Computed values

| Formula | Case | Functional | Energy difference ΔE with respect to the unstrained lattice [meV atom⁻¹] | Mean in-plane normal stress in the tension-positive convention [GPa] |
|---|---|---|---|---|
| α-trizinc diphosphide | under biaxial strain of +0.8% in the (001) plane | PET-OMAD-S (machine-learned potential) | 0.725 | 0.806 |